First-principles data

[LDA] tetragonal TaNbC2 (#123), +1.5% (110) biaxial strain: density of states within about 0.2 eV of the Fermi energy = 0.341 states/eV per atom, average electron speed at the Fermi level = 8.446 10⁵ m/s, strain energy per atom = 12.35 meV/atom, half-trace of the in-plane stress tensor (compression negative) = 11.56 GPa